Calculated properties

Within r²SCAN+rVV10, sodium nickel selenide (Na₂Ni₃Se₄) in Fddd is found to have a magnetic moment of 0.00 μB/atom. Within DFT-r2SCAN, lithium barium tantalum oxide (Li₂BaTa₂O₇) in I4/mmm is found to have a density of 7.19 g cm⁻³, an energy above the lowest-energy combination of other phases of 11 meV per atom and a cohesive energy of 6.44 eV per atom. Within PBEsol, on the structure from r²SCAN+U, F₆MnSi in P3̄1c is found to have an electronic part of the relative permittivity from the PBEsol functional of 2.25. thallium mercury fluoride (TlHgF₃) in Pnma was studied in r²SCAN+rVV10, where its magnetic moment equals 0.00 μB/atom. Within DFT-r2SCAN, KMnO2 in I-42d is found to have a V/N of 14.5 Å³ per atom. Within DFT-PBEsol, BNaO₂ in R3̄c is found to have a density of 2.51 g cm⁻³. When BNaO2 (R-3c) is measured, the density is 2464 kg/m³ (298 K). Within DFT-r2SCAN, intermetallic Li₅Sr₂Ga₁₂ in R3̄m is found to have a density of 5.07 g cm⁻³, an energy above the lowest-energy combination of other phases of 85 meV per atom, a cohesive energy of 2.74 eV per atom and a N(EF) of 0.33 per eV per atom. Within DFT-r2SCAN, LiSrSb in Pnma is found to have a density of 4.35 g cm⁻³, an energy above the lowest-energy combination of other phases of -86 meV per atom and a cohesive energy of 3.11 eV per atom. Within r²SCAN+rVV10, CsSrRu4As4 in P4/mmm is found to have an energy above the lowest-energy combination of other phases of -7 meV per atom and a N(EF) of 0.38 per eV per atom. Within PBE0, cesium hafnium fluoride (Cs₂HfF₆) in P3̄m1 is found to have a magnetic moment of 0.00 μB/atom. SBr2 in Cc was studied in rev-vdW-DF2, where its V/N equals 29.4 Å³ per atom. magnesium manganese chloride (MgMn₂Cl₆) in Pnnm was studied in r²SCAN+U, where its V/N equals 22.4 Å³ per atom.